{"formula": "Au₂CuBi", "sg": "P4/mmm", "xc": "hybrid DFT (HSE06)", "remark": "doubtful: it includes the strain energy of another functional's geometry", "E_f [eV atom⁻¹]": 0.04}